C4H6ClLiN2 [Pca21, #29] | r2SCAN+rVV10 | stiffness matrix element C44 2.4 GPa | stiffness matrix element C55 2.5 GPa | stiffness matrix element C66 5.1 GPa